Calculated properties

optB86b-vdW gives a bilayer of BiTeCl (Te-Bi-Cl from the bottom) on BiTeCl (Cl-Bi-Te from the bottom) in AcB AcB stacking (stacking order: bottom → top, anions: uppercase) (remark: not checked against measurements) an interlayer shear mode frequency in the rigid-layer approximation of 16.2 cm^-1 and a layer-breathing phonon frequency with the layers treated as rigid of 23.2 cm^-1. ωB97X-D3(BJ) predicts that the transition state for gas-phase addition of HI to VOCl$_{3}$ to form V(OH)Cl$_{3}$I (S = 0 pathway) has an imaginary frequency magnitude of 961 cm^-1 and a net Hirshfeld charge on the first reactant moiety of 0.02 e. HSE06 on r2SCAN geometries predicts that an O atom (bonded to 4 In; to 3 In and 1 Ga without the defect; 3.54 Å from the defect) at interstitial H (charge -1; as a hydroxyl; nearest metals Ga at 2.3 Å, In at 2.4 Å, Ga at 2.6 Å, In at 2.6 Å and In at 3.4 Å) in non-crystalline In-Ga oxide of metal composition In:Ga = 3:1 (remark: such values missed their lab check; a learned potential made the glass; it may ionize in a larger cell; metals trap two of the electrons, and in HSE06 such forms are almost never as stable as charge +1) has a ¹⁷O QCC (C_Q) of -2.93 MHz. HSE06 ΔSCF predicts that an Al atom (bonded to 3 O at 1.81 to 1.82 Å and 1 Zr at 2.89 Å; 1.6 Å from the defect's centre; 1.2 Å into the amorphous Al2O3 from the interface) at an O vacancy (charge 0; 0.5 Å into the amorphous Al2O3 from the interface) in a stack of amorphous ZrO2 on amorphous Al2O3 (remark: atoms' shifts narrowly missed their lab check; one small model of the interface; the frozen core made Al's shifts 12% off in test molecules) has an Al 2p binding energy shift with respect to the same atom without the defect of -1.20 eV.